DFT results

Within r²SCAN, Ca$_2$Ag (P-62m) is found to have a daylight transmission at 10 nm thickness of 52 %, an energy width ΔE of the hyperbolic window of 0.00 eV and an average interband dielectric loss factor ε″ over the 800–2500 nm band of 33.